{"compound": "trigonal Ag2 Bi1 In5 Ni2", "space_group": "P3m1", "method": "AM05", "electronic density of states near the Fermi level (within about 0.4 eV) [states/eV per atom]": 0.433}
{"compound": "tetragonal Nb1 Rh1", "space_group": "P4/mmm", "system": "point defect Li_Nb, sublattice concentration 1/16", "method": "HSE12", "electronic density of states near the Fermi level (within about 0.4 eV) [states/eV per atom]": 0.588}
{"compound": "rhombohedral Ba1 S8 Ti4", "space_group": "R3̄m", "system": "point defect Oᵢ⁰, 26-atom host supercell", "method": "r2SCAN", "electronic density of states near the Fermi level (within about 0.4 eV) [states/eV per atom]": 0.481}
{"compound": "orthorhombic C1 La1 Sc1", "space_group": "Pmmn", "system": "point defect Y_La, sublattice concentration 1/12", "method": "r2SCAN+D3(BJ)-ATM", "electronic density of states near the Fermi level (within about 0.4 eV) [states/eV per atom]": 0.794}
{"compound": "orthorhombic As1 Ba2", "space_group": "Pnma", "system": "point defect V_Ba⁰ (10-fold site), 24-atom host supercell", "method": "mTASK", "electronic density of states near the Fermi level (within about 0.4 eV) [states/eV per atom]": 0.434}
{"compound": "rhombohedral Sc1 Se2 Y1", "space_group": "R3̄m", "method": "PBEsol", "electronic density of states near the Fermi level (within about 0.4 eV) [states/eV per atom]": 0.539}
{"compound": "cubic Al1 Ti3", "space_group": "Pm3̄n", "method": "OFR2", "electronic density of states near the Fermi level (within about 0.4 eV) [states/eV per atom]": 1.432}
{"compound": "hexagonal B2 Ir3 Sc1", "space_group": "P6/mmm", "method": "r2SCAN+SOC", "remark": "doubtful: the cell's symmetry or starting geometry may have kept it from a lower structure", "electronic density of states near the Fermi level (within about 0.4 eV) [states/eV per atom]": 0.383}
{"compound": "Pt3NiCuAl7", "space_group": "Amm2", "system": "neutral Pt vacancy (next to 7 Al and 1 Ni), 24-atom cell", "method": "PBEsol", "electronic density of states near the Fermi level (within about 0.4 eV) [states/eV per atom]": 0.409}
{"compound": "rhombohedral Ir3 Rh1 Y2", "space_group": "R3̄m", "method": "rMS-RPBEl", "electronic density of states near the Fermi level (within about 0.4 eV) [states/eV per atom]": 0.748}
{"compound": "tetragonal Ir2 Pt1", "space_group": "I4/mmm", "system": "point defect Pd_Pt, sublattice concentration 1/9", "method": "r2SCAN+rVV10", "electronic density of states near the Fermi level (within about 0.4 eV) [states/eV per atom]": 1.141}
{"compound": "tetragonal Ga4 In1 La2 Pt3", "space_group": "P4̄m2", "system": "point defect Ptᵢ⁰, 30-atom host supercell", "method": "PBEsol", "electronic density of states near the Fermi level (within about 0.4 eV) [states/eV per atom]": 0.507}
{"compound": "δ′-NbN", "space_group": "P6₃/mmc", "method": "HSEsol", "electronic density of states near the Fermi level (within about 0.4 eV) [states/eV per atom]": 0.144}
{"compound": "tetragonal Al1 Ba2 In5 Mn2", "space_group": "I4/mmm", "method": "PBEsol", "remark": "not the ground state", "electronic density of states near the Fermi level (within about 0.4 eV) [states/eV per atom]": 0.555, "spin polarization near the Fermi level [%]": 2.48, "G_H [GPa]": 34.90, "aggregate Young's modulus Y (VRH) [GPa]": 86.54, "maximum zone-centre vibrational frequency of the computational cell [cm-1]": 376.9, "largest single-site spin moment (m_max) [Bohr magnetons]": 1.661}
{"compound": "monoclinic Mo1 Se6 Ta1 W1", "space_group": "Cm", "system": "point defect V_Se⁰ (site 4 of 6), 27-atom host supercell", "method": "HSE06", "electronic density of states near the Fermi level (within about 0.4 eV) [states/eV per atom]": 0.256}
{"compound": "rhombohedral Cu7 In6", "space_group": "R3̄m", "method": "r2SCAN", "electronic density of states near the Fermi level (within about 0.4 eV) [states/eV per atom]": 0.287}